First-principles data

## film of CoSi on Si(110), with interfacial Hf
r²SCAN with HSE06 band edges results
remark: this method failed its lab check
barrier height Φ<sub>Bn</sub>: 0.41 eV
barrier height Φ<sub>Bp</sub>: 0.71 eV

## MoSTe on MoSeTe
r²SCAN+rVV10 with HSE06 band edges results
remark: this method failed a lab check: barrier for holes
valence band offset E<sub>v</sub>(MoSeTe) − E<sub>v</sub>(MoSTe): -0.240 eV